Calculated properties

L21 TiPd2Al, (1 1 0)-oriented surface, thickness t = 19.7 Å by SOGGA => E_vac − EF 4.30 eV
ordered NbW0.5Mo0.5 [Fm-3m], (1 1 0)-oriented surface, thickness t = 9.0 Å by BEEF-vdW => E_vac − EF 4.68 eV
Ni3Ge, film, in (100) orientation,, approx. thickness 9 Å, Ru instead of the outermost Ni by r2SCAN meta-GGA => E_vac − EF 4.87 eV
Ni2AuIn4, film, in (10-11) orientation,, ~7 Å thick, indexed on the ordered crystal's axes, outermost In replaced by Bi by DFT (PBEsol) => E_vac − EF 4.20 eV
Ir8Pt [I4/mmm], (1 0 0)-oriented surface, thickness t = 12.2 Å by r2SCAN meta-GGA => E_vac − EF 4.93 eV
Ca3Mg2Al7 [C2/m], (1 0 0)-oriented surface, thickness t = 4.6 Å by DFT-LDA => E_vac − EF 3.52 eV
YCo2Si2 [I4/mmm], (1 0 0)-oriented surface, thickness t = 7.7 Å by r2SCAN meta-GGA => E_vac − EF 4.28 eV
SrInP [Pnma], (1 0 0)-oriented surface, thickness t = 7.4 Å by SCAN+rVV10 => E_vac − EF 3.74 eV
Ta4In [I4/m], (0 0 1)-oriented surface, thickness t = 6.9 Å by DFT (PBEsol) => E_vac − EF 3.81 eV
SrP2 [P21/c], (0 0 1)-oriented surface, thickness t = 11.9 Å by DFT-LDA (remark: doubtful: the cells may differ in a second way, such as a distortion that only some of them made, so their differences needn't come from the stated change) => E_vac − EF 4.05 eV
MoVPt2Se8 [P2], sheet, 2 layers by vdW-DF-cx => E_vac − EF 4.88 eV
Ta3W2C5 [Immm], (0 1 0)-oriented surface, thickness t = 8.8 Å by HSE06 hybrid DFT (remark: doubtful) => E_vac − EF 3.82 eV